Simulation summary

Formula; Symmetry; Case; Functional; Hg_Cr defect relaxation volume ΔV_rel [Å^3]
cubic Cr; Pm-3n, No. 223; Hg as a dilute alloying solute; r²SCAN; 7.7